Calculated properties

Li6In2AsP3 (C2), no spin | r2SCAN | density: 3.29 g/cm³
Cd5Te4Cl2 (P-4m2) | r2SCAN+rVV10 | density: 5.38 g/cm³ | energy above competing phases: 43 meV/atom | cohesive energy: 2.48 eV/atom
C15 LuFe2 | r2SCAN | density: 10.14 g/cm³ | energy above competing phases: 5 meV/atom | cohesive energy: 4.61 eV/atom | states at Fermi level: 1.01 per eV per atom
RbAg3Te2 (C2/m) | r2SCAN | density: 6.33 g/cm³ | energy above competing phases: -18 meV/atom | cohesive energy: 2.79 eV/atom
Nb5Ge2B (I4/mcm) | r2SCAN | density: 8.29 g/cm³ | energy above competing phases: 71 meV/atom | cohesive energy: 6.31 eV/atom | states at Fermi level: 0.46 per eV per atom
WAlGe (P3_212) | r2SCAN | density: 10.53 g/cm³ | energy above competing phases: 18 meV/atom | cohesive energy: 5.22 eV/atom | states at Fermi level: 0.58 per eV per atom
Sc3ZnC4 (Immm) | PBE | density: 4.37 g/cm³ | energy above competing phases: 41 meV/atom | cohesive energy: 5.95 eV/atom | states at Fermi level: 0.26 per eV per atom
YAuGe (P63mc) | r2SCAN | density: 9.48 g/cm³ | energy above competing phases: -101 meV/atom | cohesive energy: 4.73 eV/atom | states at Fermi level: 0.13 per eV per atom
Tl2Te2Br (Amm2) | r2SCAN+rVV10 | density: 6.93 g/cm³ | energy above competing phases: 59 meV/atom | cohesive energy: 2.67 eV/atom | states at Fermi level: 0.19 per eV per atom
TaSeS (P6_3mc) | LDA | density: 8.45 g/cm³ | states at Fermi level: 0.79 per eV per atom
BeWN2 (R3m) | r2SCAN | density: 10.34 g/cm³ | energy above competing phases: -89 meV/atom | cohesive energy: 6.25 eV/atom
K2Ti2Sn2O7 (P-3m1) | r2SCAN+rVV10 | density: 3.76 g/cm³ | energy above competing phases: 9 meV/atom | cohesive energy: 5.46 eV/atom
SmHfN2Cl (P3m1) | r2SCAN | density: 7.25 g/cm³
PbPtI6 (R-3) | optB86b-vdW | density: 6.55 g/cm³ | energy above competing phases: 58 meV/atom
lead bismuth oxybromide (PbBiO2Br) (P3m1) | r2SCAN | density: 8.16 g/cm³
Tl3VSe4 (I-43m) | r2SCAN+rVV10 | density: 7.05 g/cm³ | energy above competing phases: -48 meV/atom | cohesive energy: 3.48 eV/atom
Nb3GeC (Cmcm) | r2SCAN | density: 8.18 g/cm³ | energy above competing phases: -16 meV/atom | cohesive energy: 6.79 eV/atom | states at Fermi level: 0.45 per eV per atom
RbNaCoH5 (Pmmm) | r2SCAN | density: 2.79 g/cm³ | energy above competing phases: 40 meV/atom | cohesive energy: 2.48 eV/atom
In2Te2BrCl (Pm) | r2SCAN+rVV10 | density: 4.88 g/cm³ | energy above competing phases: 29 meV/atom | cohesive energy: 2.94 eV/atom
Ba2MoO4 (I4/mmm) | r2SCAN | density: 6.57 g/cm³ | cohesive energy: 5.71 eV/atom | states at Fermi level: 0.185 per eV per atom
K6MnSe4 (P63mc) | r2SCAN+rVV10 | density: 2.84 g/cm³ | energy above competing phases: -18 meV/atom | cohesive energy: 3.11 eV/atom
RhTeCl (C2/m) | vdW-DF3-opt2 | density: 6.43 g/cm³ | energy above competing phases: -15 meV/atom
TiWS (P4/nmm) | r2SCAN | density: 8.89 g/cm³ | cohesive energy: 6.14 eV/atom | states at Fermi level: 0.508 per eV per atom
lithium tetrahydroberyllate (Li2BeH4) (Fd-3m) | r2SCAN | density: 0.87 g/cm³
SrHgO2 (R-3m) | r2SCAN | density: 6.57 g/cm³ | energy above competing phases: -157 meV/atom
CaPt3Au2 (P6/mmm) | r2SCAN | density: 14.81 g/cm³ | cohesive energy: 4.85 eV/atom | states at Fermi level: 0.461 per eV per atom
PrIr2B2 (Fddd) | r2SCAN | density: 12.00 g/cm³ | energy above competing phases: -67 meV/atom | states at Fermi level: 0.41 per eV per atom
NaAl2 (Imma) | r2SCAN | density: 1.92 g/cm³ | energy above competing phases: 76 meV/atom | cohesive energy: 2.68 eV/atom | states at Fermi level: 0.42 per eV per atom
LiTe2 (P-3m1) | r2SCAN | density: 5.56 g/cm³ | energy above competing phases: 342 meV/atom | cohesive energy: 2.29 eV/atom | states at Fermi level: 0.59 per eV per atom
CaSb2Se2S2 (R-3m) | r2SCAN+rVV10 | density: 4.70 g/cm³ | energy above competing phases: 51 meV/atom | cohesive energy: 3.64 eV/atom
SrPdTl2 (Cmcm) | r2SCAN | density: 9.69 g/cm³ | energy above competing phases: -26 meV/atom | cohesive energy: 3.01 eV/atom | states at Fermi level: 0.52 per eV per atom
KIO3 (Cc) | r2SCAN+rVV10 | density: 4.15 g/cm³ | cohesive energy: 3.23 eV/atom [measured: KIO3 (P1): density 3.9 g/cm³ (293 to 298 K)]